DFT results

In2Ga3As5 (space group R3m), (11-20) surface, 4.1 Å film / GGA-PBEsol / electron affinity χ: 3.71 eV
γ-TaNO, (001) surface, t_film = 12.8 Å / GGA-PBE / electron affinity χ: 4.37 eV